interstitial hydrogen near the interface of SiO<sub>2</sub> with Si<sub>0.75</sub>Ge<sub>0.25</sub>(110) pseudomorphically strained to Si, 0.2 Å into Si<sub>0.75</sub>Ge<sub>0.25</sub> from interface 1, Si coordination 1 (charge +1) and 1 (charge -1) by TASK (remark: one site in one model; its rebonding leaves an atom further out short of a bond; its depth differs with its charge; the same calculation in HSE06 missed its lab check) -> (+1/-1) charge transition level above the VBM of Si<sub>0.75</sub>Ge<sub>0.25</sub> 0.49 eV
N on Si's site near the interface of pseudomorphic Si0.75Ge0.25 on Si(001), 3.7 Å into the Si from interface 1, at a site bonded to 4 Si by TASK (remark: one site in one model; one charge is only metastable; the same calculation in HSE06 missed its lab check) -> (+1/0) charge transition level above the VBM of Si<sub>0.75</sub>Ge<sub>0.25</sub> -0.11 eV
a Si vacancy near the interface of HfO2/SiO2 on Si0.75Ge0.25(001) strained to Si, 4.5 Å into the Si0.75Ge0.25 from interface 4, the lower (001) face of Si0.75Ge0.25 against SiO2, at a site bonded to 1 Ge + 3 Si by DFT (r2SCAN) (remark: one site in one model; includes a wider rearrangement of the stack; not converged with the cell's size; the same calculation in HSE06 missed its lab check) -> (0/-1) charge transition level above the VBM of Si<sub>0.75</sub>Ge<sub>0.25</sub> 0.12 eV, (-1/-2) charge transition level above the VBM of Si<sub>0.75</sub>Ge<sub>0.25</sub> 0.53 eV